formula & space group & system & functional & remark & E_f [eV] \\
\hline
Ti5Mn4Co & P4/mmm, no. 123 & neutral Ti-site vacancy (VTi) (site 1 of 3), 40-atom cell, from the pure elements & r2SCAN & doubtful & 2.75 \\
La2Rh4Ga3Al & P-4m2, no. 115 & neutral Rh-on-Ga antisite defect (RhGa) (5-fold site), 30-atom cell, from the pure elements & HSE06 & doubtful: it includes the strain energy of another functional's geometry & 1.67 \\
cubic barium fluoride & - & neutral He at an interstitial site (He_i), 24-atom cell, Ba-rich & r2SCAN+D4 & - & 0.08 \\
mercury chromite (HgCr2O4) & I41/amd, no. 141 & neutral Hg-site vacancy (VHg), 28-atom cell, from the pure elements & r2SCAN & - & 1.75 \\
YPt2Ge & P63/mmc, no. 194 & neutral Pt-on-Ge antisite defect (PtGe), 32-atom cell, from the pure elements & r2SCAN & doubtful & 0.75 \\
Mg3Pb5S8 & Amm2, no. 38 & neutral S-site vacancy (VS) (site 2 of 6), 32-atom cell, from the pure elements & PBEsol & - & 2.72 \\
MnPdP & P-62m, no. 189 & neutral H at an interstitial site (H_i), 27-atom cell, from the pure elements & HSE06 & doubtful: it includes the strain energy of another functional's geometry & 1.40 \\
La2Ni4AgSi3 & P-4m2 & neutral Ni-on-La antisite, 30-atom cell, from the pure elements & PBEsol & - & 3.45 \\
Sc5Si2Sb & Fmmm, no. 69 & neutral Si-on-Sb antisite defect (SiSb), 32-atom cell, from the pure elements & MS-B86bl & doubtful: it includes the strain energy of another functional's geometry & 0.56 \\
Hf3Ta2S2Se8 & Cm, no. 8 & neutral Hf-site vacancy (VHf) (site 3 of 3), 30-atom cell, from the pure elements & MS-PBEl & doubtful: it includes the strain energy of another functional's geometry & 5.31 \\
MgZnSe2 & Cm, no. 8 & neutral Mg-site vacancy (VMg) (site 2 of 4), 32-atom cell, from the pure elements & HSE06 & doubtful: it includes the strain energy of another functional's geometry & 5.57 \\
Sr6AgIn & C2/m, no. 12 & neutral Ag-site vacancy (VAg), 32-atom cell, from the pure elements & r2SCAN+SOC & doubtful: it includes the strain energy of another functional's geometry & 0.56 \\
Ga4Al4P7As & P1 & neutral H interstitial, 32-atom cell, from the pure elements & PBEsol+D3 & doubtful: it includes the strain energy of another functional's geometry & 1.72 \\
Sc3InO2 & Pmmn, no. 59 & neutral native Sc interstitial (Sc_i), 24-atom cell, from the pure elements & PBEsol & - & 3.62 \\
MgSc14Hf & P4/mmm & neutral Sc vacancy (site 3 of 5), 32-atom cell, from the pure elements & MACE-MPA-0 (machine-learned potential) & - & 1.69 \\
Ti5Pt3 & P-4m2 & neutral Ti vacancy (6-fold site), 32-atom cell, Pt-rich & PET-OMat-S (machine-learned potential) & - & 1.45 \\
In6NP2As3 & P1 & neutral P vacancy (site 2 of 2), 24-atom cell, from the pure elements & PET-OMAD-S (machine-learned potential) & - & 1.96 \\
In5S8 & I-4m2, no. 119 & neutral native S interstitial (S_i), 26-atom cell, S-rich & HSE06 & doubtful: it includes the strain energy of another functional's geometry & -1.69 \\
RaMn2Bi2 & I4/mmm & neutral Bi-on-Mn antisite, 25-atom cell, from the pure elements & PBEsol & - & 0.71 \\
Zr2AuC & P21/m, no. 11 & neutral Au-site vacancy (VAu), 32-atom cell, from the pure elements & PBEsol & - & 2.18 \\
Ti2VC2 & C2/m, no. 12 & neutral vanadium-site vacancy (v_V), 30-atom cell, from the pure elements & SG4 & doubtful: it includes the strain energy of another functional's geometry & 4.29 \\
La2PbI2 & P-3m1 & neutral Pb vacancy, 35-atom cell, from the pure elements & PBEsol+D3(BJ) & doubtful: it includes the strain energy of another functional's geometry & 2.80 \\
Sr3Au4Cu2 & C2/m, no. 12 & neutral O at an interstitial site (O_i), 27-atom cell, from the pure elements & r2SCAN+rVV10 & - & -3.07 \\
Rh4CuAl3 & R-3m, no. 166 & neutral Cu-site vacancy (VCu), 32-atom cell, from the pure elements & PBEsol & - & 1.49 \\